First-principles data

| Formula | Space group | System | Theory | Remark | Result |
|---|---|---|---|---|---|
| Pt₁₁Al₅ | No. 10 | point defect Ir_Pt (site 1 of 7), 1 in 22 | MS0 | doubtful: it includes the strain energy of another functional's geometry | substitutional energy 0.7 eV |
| RuRh₂Pt | No. 119 | (100) facet, 9.5 Å film | HSE03 | doubtful | DOS within ~0.2 eV of EF 1.117 states/eV per atom |
| Mo₄S₂Te₅Se | No. 6 | - | r2SCAN+rVV10 | - | incompressibility 43 GPa |
| Ba₂PdCuP₂ | No. 187 | (11-20) facet, 6.2 Å film | r²SCAN | - | mean distance to the closest neighbouring atom 2.587 Å; separation of the film's two opposite outermost atomic planes 4.450 Å; shortest nearest-neighbor distance 2.246 Å |
| FePt₂Ni₂ | No. 160 | (11-20) facet, 5.3 Å film | optB88-vdW | - | total magnetic moment per atom 1.0 μB per atom |
| ZrWO₄ | No. 141 | - | GGA-PBEsol | - | lowest zone-center optical phonon frequency (negative if imaginary) -87.80 1/cm |
| LaInF₆ | No. 225 | point defect Cl_F, 1 in 24 | HSE | - | theoretical max. energy gap near EF 6.630 eV; theoretical HOMO-LUMO gap 6.630 eV |
| Ca₂Pd₃AuSi₄ | No. 115 | - | GGA-PBEsol | - | DOS within ~0.4 eV of EF 0.471 states/eV per atom |